MgV4O10 [P-1, triclinic] / hybrid DFT (HSE06) / theoretical band gap: 2.55 eV
PbZrO3 [Pbam] / DD-r²SCANH with spin-orbit coupling / theoretical band gap: 4.09 eV